GeSbTe (space group Pnna, No. 52) by r²SCAN+rVV10 -> computed electronic band gap 0.81 eV
BaSrMgSe3 (space group Pnma) by HSE06 -> computed electronic band gap 2.90 eV
SrMg₂Au₂Sn₂ (space group R3̄m, No. 166) by r2SCAN -> computed electronic band gap 0.00 eV
YMnAu₄ (space group P4/mmm, No. 123) by r2SCAN -> computed electronic band gap 0.00 eV
Ti2Te3 (space group C2/m) by HSE06 -> computed electronic band gap 0.00 eV
AgTaO₂(SeO₃) (space group Pbcm, No. 57) by HSE06 -> computed electronic band gap 3.63 eV
Pb4MgTiNb2O12 (space group Pmm2) by HSE06 -> computed electronic band gap 3.65 eV
Ti₃Ru₂Ag (space group P4/mmm, No. 123) by r2SCAN -> computed electronic band gap 0.00 eV
NiCo₁₆FeS₁₆ (space group P4/mmm, No. 123) by HSE06 -> computed electronic band gap 0.00 eV
C₇H₁₂AgNO₃S (space group C2, No. 5) by HSE06 -> computed electronic band gap 4.61 eV
Rb₂SF₆ (space group Fm3̄m, No. 225) by HSE06 -> computed electronic band gap 5.10 eV
Rb₂KVCl₆ (space group C2/m, No. 12) by HSE06 -> computed electronic band gap 3.05 eV
CsInAl₂Cl₈ (space group R3̄, No. 148) by HSE06 -> computed electronic band gap 5.07 eV
K4Np3S8 (space group R-3m) by HSE06 -> computed electronic band gap 2.52 eV
Ca₂PoI₂ (space group P3̄m1, No. 164) by HSE06 -> computed electronic band gap 3.03 eV
CaY2HfO6 (space group R3) by HSE06 -> computed electronic band gap 6.26 eV
TlZnBr₃ (space group P1, No. 1) by r²SCAN+rVV10 -> computed electronic band gap 3.92 eV
C₄H₇N₉ (space group P2₁/c, No. 14) by HSE06 -> computed electronic band gap 4.65 eV
LaCu2O4 (space group I41/a) by HSE06 -> computed electronic band gap 1.77 eV
FrCuCm₂S₄ (space group Cmcm, No. 63) by HSE06 -> computed electronic band gap 1.92 eV
Ra₃Cr₂H₁₂ (space group P3̄m1, No. 164) by HSE06 -> computed electronic band gap 4.46 eV
NaCl-type lanthanum antimonide by HSE06 -> computed electronic band gap 0.00 eV; vs lab value: band gap 0 eV (NaCl type, a metal, no gap)
Fr₃Be₂F₈ (space group R3̄m, No. 166) by HSE06 -> computed electronic band gap 0.00 eV
Y₂Co₂SnSiC (space group Cm, No. 8) by HSE06 -> computed electronic band gap 0.00 eV
Ba₂MgH₆ (space group P3̄m1, No. 164) by HSE06 -> computed electronic band gap 3.88 eV
LaGaF₆ (space group R3̄m, No. 166) by HSE06 -> computed electronic band gap 8.65 eV
Sc₅HfAl₄ (space group P4/mmm, No. 123) by r2SCAN -> computed electronic band gap 0.00 eV
TcAl₄ (space group Cm, No. 8) by r2SCAN -> computed electronic band gap 0.00 eV
Sr₂Zn₁₂Al₅ (space group R3̄m, No. 166) by r2SCAN -> computed electronic band gap 0.00 eV
PaHTeS (space group R3m, No. 160) by HSE06 -> computed electronic band gap 1.65 eV
Cs(NH₃)OH (space group C2/m, No. 12) by r²SCAN+rVV10 -> computed electronic band gap 4.36 eV
FeScO2Cl2 (space group Pmm2) by r²SCAN+U+rVV10 -> computed electronic band gap 2.59 eV